r²SCAN predicts that monoclinic Sr7Os4O19 (space group C2/m) (at 300 K) has a lattice thermal conductivity of 1.8 W/(m K), an isotopically pure lattice thermal conductivity of 1.8 W/(m K), a lattice thermal conductivity in 100 nm grains of 1.5 W/(m K), a lattice thermal diffusivity of 0.70 mm²/s, an isochoric heat capacity of 2.56 MJ/(m³ K) and a heat capacity weighted anharmonic linewidth percent of frequency of 3.0.

r²SCAN gives hexagonal SrAgAs (space group P-62m) (at 300 K) (remark: metallic, and in good metals electrons carry most of the heat; the lattice part leaves out scattering by electrons, so may be too high) a lattice thermal conductivity of 0.94 W/(m K), an isotopically pure lattice thermal conductivity of 0.94 W/(m K), a lattice thermal conductivity in 100 nm grains of 0.80 W/(m K), a lattice thermal diffusivity of 0.55 mm²/s, an isochoric heat capacity of 1.69 MJ/(m³ K) and a heat capacity weighted anharmonic linewidth percent of frequency of 5.2.